Calculated properties

PBE+D3 run on InLuO3 (#12) finished: formation energy = -2.64 eV atom⁻¹
r2SCAN run on cubic perovskite CsI3Sn finished: formation energy = -1.19 eV atom⁻¹